Compound, Symmetry, Case, Method, Remark, Result
Ti₂CN, I4₁/amd, "Pd_Ti defect, alloy with ordered site occupancies", optB86b-vdW on r2SCAN geometries, not checked against measurements, solution energy of Pd relative to bulk Pd and bulk Ti 6.07 eV
amorphous In-Zn-O with In:Zn = 1:3, -, "O atom (of a hydroxyl; neighbours Zn at 2.09 Å (which has 4 O), In at 2.19 Å (6 O), In at 2.34 Å (6 O); H at 0.986 Å; 0.99 Å from the defect) at interstitial H (charge +1; as a hydroxyl; nearest metals Zn at 2.4 Å, Zn at 2.4 Å, Zn at 2.6 Å, In at 2.6 Å and In at 2.9 Å), 1 eV broadening, energies calibrated against the measured ZnO peak", r2SCAN with a full core hole, not checked against measurements; a learned potential made the glass, X-ray absorption cross-section σ at O K-edge peak 1 of 2 1.30 Mb; maximum cross-section σ_max of O K-edge absorption peak 2 of 2 1.31 Mb
vapor-phase addition reaction between Ta((CH₃)₃CN)(N(CH₃)₂)3 and Si₂H₆ that yields Ta(SiH₃NC(CH₃)₃)(N(CH₃)₂)3(SiH₃), -, -, r2SCAN-D4//ωB97X-D3(BJ), not checked against measurements, ΔrH(298 K) -17.3 kJ/mol
GaP(110) at zero adsorbate coverage, -, "etch step CHF3(g) → CHF2 (on 1 P) + F (on 1 Ga) (CHF3 breaking its C-F bond), surface area of 1.25 nm² per cell", transition-state theory on HSE06-D3(BJ)//r2SCAN+rVV10, not checked against measurements, "common logarithm of the reaction frequency per free site in s⁻¹ at 25 °C, gas supplied at 1 Torr -18.7; common logarithm of the reaction frequency per free site in s⁻¹ at 250 °C, gas supplied at 1 Torr -10.0; common logarithm of the reaction frequency per free site in s⁻¹ at 600 °C, gas supplied at 1 Torr -5.1; common logarithm of the elementary-step rate constant in s⁻¹ at 25 °C, referenced to the adsorbed state -12.6; common logarithm of the elementary-step rate constant in s⁻¹ at 250 °C, referenced to the adsorbed state -2.3; common logarithm of the elementary-step rate constant in s⁻¹ at 600 °C, referenced to the adsorbed state 3.2"
Wulff-shaped particle of tetragonal (P42/nmc) HfO2, -, "chemical potential of water -1.0 eV, referenced to the energy of a free H2O molecule at 0 K, from bulk and surface energies alone", one-shot HSE06 on r2SCAN+rVV10 orbitals and geometries, the same calculation in r2SCAN+rVV10 missed its lab check; rough under about 2 nm, equivalent sphere diameter below which it is more stable than the monoclinic (P21/c) phase (at that phase's density) 0.73 nm
clean (111)A surface of GaAs with 2×2 reconstruction, -, "neutral Si atom on As's site, A = 1.66 nm² per surface cell", RPBE//r2SCAN+rVV10, r2SCAN+rVV10 missed its lab check; a carrier lies partly on the slab's underside, "segregation energy L6 → L2 (4-fold), negative = favourable -0.01 eV; sixth-to-second-layer segregation energy for the threefold site, negative if favorable 0.23 eV; ΔE_seg (L6 → L4), <0 favourable -0.04 eV"
bromine transfer from adsorbed SiHBr₃ to the Si-terminated HfSi(210) surface (b < c < a setting) to form adsorbed SiHBr₂, -, -, rev-vdW-DF2, "the barrier may be too low, as DFT didn't follow the whole path; it probably has a faster way to split", "dTS(Si-Br), breaking bond 2.93 Å; imaginary frequency of the transition state (magnitude, rigid slab) 22 cm-1; net Bader charge on the adsorbate in the activated complex -1.13 e; zero-point energy correction to the forward activation energy 0.02 eV"
amorphous InGaZnO_x (In/Ga/Zn molar ratio 1/1/2), -, "Ga atom (bonded to 4 O; 3.25 Å from the defect) at an O vacancy holding two H (charge 0; as two H on metals; the missing O was bonded to 2 In and 2 Zn; nearest metals Zn at 1.8 Å, In at 2.2 Å, In at 2.4 Å, Zn at 2.6 Å and Ga at 3.3 Å)", r2SCAN meta-GGA, not checked against measurements; a learned potential made the glass; with the core hole its sign may differ, "initial-state chemical shift of the Ga 1s binding energy from its mean in the defect-free film 0.07 eV; Ga 1s BE shift (initial state only, same atom, defective minus pristine) 0.15 eV"
amorphous InGaZnO_x (In/Ga/Zn molar ratio 5/1/3), -, "O atom (bonded to 3 In and 1 Zn; 2.70 Å from the defect) at an O vacancy holding two H (charge 0; as two H on metals; the missing O was bonded to 2 In, 1 Ga and 1 Zn; nearest metals Zn at 2.1 Å, Ga at 2.1 Å, In at 2.2 Å, In at 2.3 Å and In at 3.4 Å)", r2SCAN meta-GGA, not checked against measurements; a learned potential made the glass; with the core hole its sign may differ, "initial-state chemical shift of the O 1s binding energy from its mean in the defect-free film 0.11 eV; O 1s BE shift (initial state only, same atom, defective minus pristine) -0.13 eV"
W(NtBu)2(NMe2)2 adsorbed on α-cristobalite SiO2(101) with 4.9 F per nm², -, "coverage 0.61 × 10¹⁴ cm⁻², molecular state", r2SCAN+rVV10, -, net QTAIM charge of the adsorbate 0.05 e; adsorbate-induced shift of the vacuum level -0.08 eV
single Ta adatom on free-standing monolayer h-BN with one B monovacancy under 4% biaxial tensile strain, -, -, RPBE on r2SCAN+rVV10 geometries, not checked against measurements; assumes that the spin changes freely; leaving the opening costs more, barrier to cross the sheet from its landing position 0.47 eV
dissociation of IrO(chd)* into IrO* and chd* on Ir(100), -, "chd: 1,3-cyclohexadiene", RPBE//rev-vdW-DF2, "the barrier may be far too high, as the path may not begin at the reactant's lowest pose; DFT didn't follow the whole path; the saddle is mainly another motion than the bond's breaking", Ea from the adsorbed reactant 1.73 eV
amorphous In-Ga-O with In:Ga = 1:1, -, "In atom (bonded to 6 O; 2.67 Å from the defect) at an O vacancy holding one H (charge +1; as H on metal; the missing O was bonded to 3 In and 1 Ga; nearest metals In at 2.5 Å, In at 2.5 Å, In at 2.7 Å, Ga at 2.7 Å and In at 3.0 Å)", LAK on r2SCAN geometries, "such values missed their lab check, which had only other elements; a learned potential made the glass; includes a lasting rearrangement of the glass", quadrupole coupling constant C_Q of ¹¹⁵In -202 MHz
LiF(100), -, "ligand transfer F* + Hacac → acac* + HF, which hands acac to a top Li atom (originally bonded to 5 F), surface area of 1.18 nm² per cell", r2SCAN+rVV10, not checked against measurements, energy of adsorption before the reaction step (negative if bound) -0.67 eV
HF₂⁻ attack on a Hf(OH)₃-OHf(OH)₃ cluster representing HfO₂ with Hf–O bond rupture in aqueous medium, -, "without additional explicit water molecules, etchant 1 mol L⁻¹, route in which the metal binds the incoming group first", ωB97M-V/C-PCM//B3LYP-D4, "this method missed its lab check; includes the metal's uptake of water; the metal may hold too few waters; with so few waters the separated reactants lie too high, so the etchant seems too reactive; forms with a further bridge, which can be much lower, were left out", "G(TS2) − ΣG(isolated reactants) for the Hf–F bond-forming step at 25 °C -67.5 kJ/mol; ΔG(IM2) relative to isolated reactants (bond unbroken, new metal-bound group other than H₂O, T = 25 °C) -159.3 kJ/mol; ΔG‡ for H transfer via TS3 measured from the separated reactants at 25 °C -101.2 kJ/mol"
amorphous In-Ga-Zn oxide (In:Ga:Zn = 1:4:1), -, "O atom (bonded to 1 In and 2 Ga; 3.00 Å from the defect) at an O vacancy (charge +2; the missing O was bonded to 2 Ga and 1 Zn; nearest metals Ga at 2.3 Å, Zn at 2.4 Å, Ga at 2.6 Å, Ga at 3.5 Å and Ga at 3.6 Å)", HSE06 on r2SCAN geometries, such values missed their lab check; a learned potential made the glass, ¹⁷O NMR quadrupolar coupling parameter C_Q 5.12 MHz
cubic Y₂O₃, -, "V_O–Hᵢ complex, defect charge of +1", r2SCAN meta-GGA, "such values missed their lab check, which had only other elements; the H fills the vacancy", "initial-state ΔBE(Y 3d) vs. defect-free crystal (single atom at r = 2.3 Å from defect center) 0.47 eV; yttrium 3d initial-state chemical shift in binding energy, referenced to the perfect lattice and averaged over the 2 atoms in the lower-valued of 2 distinct sets lying 2.4 Å from the centre of the defect 0.42 eV; initial-state Y 3d core-level binding energy shift relative to the pristine crystal for an atom 2.4 Å from the defect center (higher value of 2 inequivalent site types at that distance) 0.48 eV"
gas-phase dissociative electron attachment e⁻ + Fe(dmbd) → Fe⁻ + dmbd, -, "dmbd: 2,3-dimethylbutadiene", CCSD(T)//ωB97X-D3(BJ), not checked against measurements, reaction threshold energy from thermochemistry at 0 K 0.98 eV
"ZnO in the flat-layer P6_3/mmc-type hexagonal structure (planarity imposed), 33.3% of cation sites occupied by Mn", -, "stress-free, Zn₃₂Mn₁₆O₄₈ SQS supercell, one configuration", DFT (PBEsol), "not checked against measurements; an electronic state is unsure; a structure has almost no gap, so the k-mesh may be too coarse; sensitive to the k-mesh or electronic state", total energy relative to the wurtzite structure 91.2 meV per formula unit
wurtzite ZnO, P6₃mc, "Feᵢ defect, charge state +3, 5 unpaired electrons, free-carrier scattering neglected, defect concentration 1 × 10²⁰ cm⁻³, directionally averaged", HSE06 (partly with r2SCAN force constants) + T-matrix and Boltzmann transport, the same calculation in r2SCAN missed its lab check on dopants that give free carriers; the defect's scattering is probably a little low; leaves out scattering by the defect's spin or reorientation, suppression of the phonon thermal conductivity at 300 K 59 %; thermal resistivity increment ΔW (300 K) 27 m K/kW
reconstructed clean C54-TiSi₂(001) after adsorption of 7.7 S per nm², -, "removal of one surface atom as Ti(g), surface area of 1.57 nm² per cell", rev-vdW-DF2//r2SCAN+rVV10, "not checked against measurements; a rebuilt layer, which a real surface needn't reach; an upper bound", "energy of removal at the most favourable site found, using surface ligands where any are needed 7.21 eV"
amorphous In-Ga-O with In:Ga = 1:5, -, "O atom (bonded to 3 Ga; 3.13 Å from the defect) at an O vacancy (charge 0; the missing O was bonded to 3 Ga; nearest metals Ga at 1.5 Å, Ga at 2.0 Å, Ga at 2.1 Å, In at 3.5 Å and Ga at 3.7 Å)", HSE06 on r2SCAN geometries, such values missed their lab check; a learned potential made the glass, ¹⁷O NMR quadrupolar coupling parameter C_Q 5.60 MHz
Ni on Al sites at the (211) twin boundary in θ-CuAl₂, -, 1 solute atom per 0.74 nm², r2SCAN meta-GGA, not checked against measurements, "segregation energy at the most stable site, relative to a substitutional site in bulk CuAl₂ (negative = favorable segregation) -0.76 eV"
amorphous In-Ga-Zn oxide (In:Ga:Zn = 5:1:6), -, "O atom (bonded to 3 In and 1 Zn at 1.92 to 2.26 Å), defect-free, quenched sample 5", HSE06 on r2SCAN geometries, such values missed their lab check; a learned potential made the glass, ¹⁷O NMR quadrupolar coupling parameter C_Q 2.58 MHz